rhombohedral ordered MgHf0.5Ti0.5O3 (R3, #146) was studied in SevenNet-0 (machine-learned potential), where its atomic volume equals 11.1 Å^3/atom.
monoclinic La4N2O3 (C2/m, #12) was studied in MACE-MPA-0 (machine-learned potential), where its atomic volume equals 19.4 Å^3/atom.
Within DFT-r2SCAN, trigonal Al2Fe7 (P-3m1, #164) (+3.6% equibiaxial strain in (0001)) is found to have a magnetic moment per atom of 1.99 μB/atom.
cubic AuHf3 (Pm-3n, #223) was studied in PET-OMat-S (machine-learned potential), where its ΔH_f equals -0.26 eV atom⁻¹.
Within DFT-PBEsol, rhombohedral HfHgI6 (R-3, #148) is found to have a second-order elastic constant C13 of 13.46 GPa, a second-order elastic constant C33 of 40.82 GPa, a second-order elastic constant C44 of 5.08 GPa, a ν_H of 0.352, a polycrystalline P-wave velocity of 2.104 km s⁻¹ and a S-wave velocity of the polycrystalline material of 1.005 km s⁻¹.
monoclinic MgSb2Zn2 (C2/m, #12) was studied in DFT-PBEsol, where its average DOS within approximately ±0.4 eV of the Fermi level equals 0.190 states/eV per atom.
trigonal LuSi2SrZn2 (P-3m1, #164) was studied in MS0, where its average DOS within approximately ±0.2 eV of the Fermi level equals 0.422 states/eV per atom.
TiWSSe3 (P3m1) was studied in DFT-PBEsol, where its calculated E_g equals 0.00 eV.
Mg2HgZnSe4 (R3m) was studied in PBE0-1/3, where its calculated minimum direct band gap equals 2.656 eV.
Within HISS, rhombohedral As4HgIn4Se (R3m, #160) is found to have a CBM effective mass of 0.04 m0.
rhombohedral AuSbSn2 (R3m, #160) was studied in DFT-PBEsol, where its frequency of the lowest Γ-point optical mode (negative values denote imaginary frequencies) equals 69.95 cm^-1.
tetragonal Hf4InRh (P4/mmm, #123) was studied in DFT-r2SCAN, where its cell parameter a equals 3.251 Å, its c equals 11.55 Å, its crystallographic density D_x equals 12.67 g/cm³ and its average nearest-neighbour interatomic distance equals 2.957 Å.